Computed values

Calculations on HMgPRa in P3m1, No. 156 ((0001) in-plane biaxial strain of +1%) with r2SCAN+D3(BJ) yield a lowest zone-center optical phonon frequency (negative if imaginary) of 125.5 cm-1, a mean high-frequency relative permittivity of 6.736, a n_avg (long-wavelength limit, mean over directions) of 2.595 and a double refraction (n_e − n_o) of -0.082.